DFT results

Task: estimate the r2SCAN result for Hf on Ti's site in amorphous Ru50Ti50 (mean over sites) (remark: this method missed its lab check; a learned potential made the glass; some hops don't start from their lowest state; only 1 site gave a value; sites were chosen for an easy hop of the host's atom).
Answer: activation energy offset from titanium self-diffusion by vacancy hopping (migration energy difference minus vacancy binding energy) -0.47 eV